1. Sc4 Zn5 Zr1 in P4/mmm: PET-OMAD-S (machine-learned potential) bulk modulus B0 81 GPa
2. Al4 As3 Cd1 Sb1 Se1 in Pm: PBE0-1/3 theoretical minimum direct band gap 2.818 eV
3. Ba4Hf3O10 in I4/mmm, -3% uniaxial strain along [001], other dimensions held: HSE06 hybrid DFT mean nearest-neighbour distance 2.206 Å, minimum distance from O to its nearest neighbors 2.029 Å, first-shell O bond distance (max.) 2.078 Å
4. Cl4 H2 Si2 in P2_1/c, at a pressure of 1 GPa: r2SCAN+D3(BJ) (remark: without LO-TO splitting) highest Γ-point phonon frequency 2305 cm^-1
5. Cd1 Mg1 S1 Se1 in R3m, keeping the MgZnSSe lattice: r2SCAN+SOC electron effective mass m* 0.20 mₑ
6. LiAgC2 in P-6m2, -3% biaxial strain in the (0001) plane: HSE06 hybrid DFT theoretical band gap Eg 2.18 eV
7. Cd1 Pb3 Se4 in I4/mmm, ordered I4/mmm structure: GFN1-xTB (tight binding) total energy with respect to the P4/mmm-ordered phase -14.73 meV per atom
8. B8 BaO: DFT (PBEsol) V/N 20.1 Å³/atom
9. Ag4 Al3 Ca2 Mg1 in P-4m2: r2SCAN meta-GGA E_f -0.24 eV/atom
10. Ge1 Si6 Sn1 in P1: r2SCAN meta-GGA total energy with respect to the I-4-ordered phase -1.750 meV per atom
11. Ti3Pt4Bi4 in I-42m, +1% biaxial strain in the (100) plane: HSE06 hybrid DFT V/N 22.7 Å³/atom
12. As4 B1 Ga2 In1 in P-4m2: MACE-MPA-0 (machine-learned potential) Hill shear modulus 29.14 GPa, E_VRH 76.13 GPa, c11 107.7 GPa, c12 28.98 GPa, c13 54.53 GPa, c33 101.1 GPa